Calculated properties

CsGaRe2O6 [P4/mmm], shear strain of +2.25% between the [100] and [001] directions / DFT (PBEsol) (remark: doubtful: the run may have ended in a false, metastable or unconverged electronic or spin state) / magnetization M 0.01 μB per atom
HfVS4 [P-4m2] / DFT (PBEsol) / magnetization M 0.17 μB per atom
LuMn5 [P6/mmm], in the LuNi5 lattice / DFT (PBEsol) / magnetization M 0.00 μB per atom
V3Ti2Ge3 [P6_3/mcm] / revTPSS / magnetization M 0.35 μB per atom
MnGeN2 [P3m1], +2% isotropic strain within the (0001) plane / DFT (PBEsol) (remark: not the ground state) / magnetization M 0.71 μB per atom
CaNi2Ga2Al [Cmcm] / DFT (PBE) / magnetization M 0.00 μB per atom
K3ErI6 [Fm-3m] / hybrid DFT (HSE06) / magnetization M 0.30 μB per atom
TiZn2 [P6_3/mmc] / DFT (PBE) / magnetization M 0.41 μB per atom